* InGaAl2P4 (I-4), neutral P interstitial, 32-atom cell, from the pure elements: LDA (remark: doubtful: it includes the strain energy of another functional's geometry) formation energy 2.93 eV
* LiLa2FeO6 (R-3), Bi substituting for Fe, 1 in 4: r²SCAN (remark: not the ground state) net spin moment of the cell 9 μB, largest spin moment on one atom 2.474 μB
* magnesium beryllium zinc telluride MgBeZn<sub>2</sub>Te<sub>4</sub> (P3m1), (11-20) facet, thickness t = 8.5 Å: HSE06 theoretical band gap 3.19 eV
* rutile GeO2 (P42/mnm), Se substituting for Ge, 1 in 16: PET-OMAD-S (machine-learned potential) substitution energy 4.51 eV
* Y-Ga compound YGa<sub>3</sub> (Pm-3m): GGA-PBEsol theoretical band gap 0.00 eV
* Mn-Fe-Co compound Mn<sub>2</sub>Fe<sub>2</sub>Co (Fmmm), (010) facet, thickness t = 3.9 Å: GGA-PBEsol net magnetic moment 1.19 μB/atom
* TlSbO<sub>3</sub> (R-3): HSE06 theoretical widest gap near the Fermi level 3.534 eV, theoretical gap between filled and empty levels 3.534 eV
* WTi<sub>2</sub>C<sub>2</sub>Si (P6<sub>3</sub>/mmc), As on the Si site (AsSi), 1 out of 8: HSE06 density of states within about 0.4 eV of the Fermi level 0.329 states/eV per atom
* Rh-Pd compound Rh<sub>2</sub>Pd (I4/mmm), (100) facet, thickness t = 8.1 Å: r²SCAN+SOC density of states within about 0.2 eV of the Fermi level 1.740 states/eV per atom
* AlB2-type hafnium diboride, Zr on the Hf site (ZrHf), 1 out of 8: LDA+SOC density of states within about 0.4 eV of the Fermi level 0.095 states/eV per atom
* palladium phosphide Pd<sub>4</sub>P (I4<sub>1</sub>/a), (001) facet, thickness t = 8.3 Å: mBEEF (remark: doubtful: it includes the strain energy of another functional's geometry) surface energy 1.33 J/m2
* Hf3GeN2 (P63/mmc), Sb substituting for Ge, 16.7% Sb: BEEF-vdW density of states within about 0.4 eV of the Fermi level 0.316 states/eV per atom
* Ta4Ga2C, (100) film, about 7 Å thick (on the ordered crystal's own axes), with Ti for the outermost Ta: HSE06 work function 4.30 eV
* Au-Cu-Sn compound AuCu<sub>5</sub>Sn<sub>6</sub> (R-3), (11-20) facet, thickness t = 10.8 Å: GGA-PBEsol work function 4.40 eV
* La-Pd-Sn compound LaPdSn<sub>2</sub> (Cmcm), (001) facet, thickness t = 9.3 Å: r²SCAN work function 4.04 eV
* zirconium titanium germanide Zr<sub>5</sub>Ti<sub>5</sub>Ge<sub>6</sub> (Amm2), Al on the Ge site (AlGe) (site 1 of 4), 1 out of 12: GGA-PBEsol density of states within about 0.4 eV of the Fermi level 0.637 states/eV per atom
* Pd-Cu-Ga compound Pd<sub>3</sub>CuGa<sub>2</sub> (C2/c), Au on the Cu site (AuCu), 1 out of 4: r²SCAN+SOC density of states within about 0.4 eV of the Fermi level 0.251 states/eV per atom
* cadmium tin telluride CdSn<sub>3</sub>Te<sub>4</sub> (P4/mmm), Sb on the Sn site (SbSn) (site 1 of 2), 1 out of 12: r²SCAN lattice constant a 4.448 Å, lattice constant c 12.61 Å, mean distance from the doped site to its 6 nearest neighbours 3.137 Å, change in volume per atom 0.069 %
* Cu<sub>2</sub>CdGeS<sub>3</sub>Te (Cm), (010) facet, thickness t = 4.0 Å: GGA-PBEsol ionization energy 5.68 eV
* Co2HfSi2 (I4/mmm): OFR2 density of states within about 0.4 eV of the Fermi level 0.527 states/eV per atom
* Ba2Sr2Ca3 (P-1), (010) surface, 17.0 Å film: r²SCAN mean distance to the nearest neighbour 3.942 Å, distance between the film's outermost nuclei 15.34 Å, shortest distance between two atoms 3.744 Å
* Hf-Ti-Pt-Ni compound HfTiPt<sub>3</sub>Ni<sub>3</sub> (Fmmm): MACE-MPA-0 (machine-learned potential) formation energy -0.77 eV/atom
* Gd<sub>2</sub>Ti<sub>2</sub>O<sub>7</sub> (gadolinium titanate) (Fd-3m), Hf on the Ti site (HfTi), 1 out of 8: r²SCAN net spin moment of the cell 56 μB, largest spin moment on one atom 6.903 μB
* NbN (niobium nitride) (I4<sub>1</sub>md), (110) facet, thickness t = 5.1 Å: HSE06 ionization energy 3.03 eV
* Ta-W compound Ta<sub>4</sub>W<sub>5</sub> (I4/mmm): r²SCAN density of states within about 0.4 eV of the Fermi level 0.660 states/eV per atom
* UCu2P2 (P-3m1), (11-20) surface, 3.8 Å film: GGA-PBEsol (remark: doubtful) density of states within about 0.2 eV of the Fermi level 1.367 states/eV per atom, spin polarisation near the Fermi level 93.55 %
* Nb-Ga-Sn compound Nb<sub>10</sub>Ga<sub>3</sub>Sn<sub>3</sub> (P1), neutral H interstitial (H<sub>i</sub>), 32-atom simulation cell: r²SCAN density of states within about 0.4 eV of the Fermi level 0.566 states/eV per atom
* gallium aluminum nitride Ga<sub>3</sub>AlN<sub>4</sub> (R3m), (11-20) facet, thickness t = 4.7 Å: optB88-vdW theoretical band gap 1.31 eV; vs experiment: Al0.25Ga0.75N (alloy, amorphous): optical gap = 4.1 eV (film, from transmission cutoff near 300 nm, UV-visible transmission)
* Nb-Mn-Rh compound Nb<sub>6</sub>MnRh (Pm-3), neutral Mn-on-Nb antisite (MnNb), 32-atom supercell, referenced to the pure elements: r²SCAN (remark: doubtful: the cells may be in different spin or electronic states, so their differences needn't come from the stated change) formation energy -1.27 eV
* RaCoTeO6 (P312), neutral O interstitial, 27-atom cell, from the pure elements: GGA-PBEsol formation energy 2.38 eV
* Sn<sub>4</sub>Ge<sub>4</sub>Se<sub>5</sub>Te<sub>3</sub> (Pm), atomically thin sheet, 2L: rev-vdW-DF2 (remark: doubtful: the cells may differ in a second way, such as a distortion that only some of them made, so their differences needn't come from the stated change) mean electron effective mass 0.21 m_e
* tantalum sulfide Ta<sub>2</sub>S<sub>5</sub> (C2/c): GGA-PBEsol formation energy -0.79 eV/atom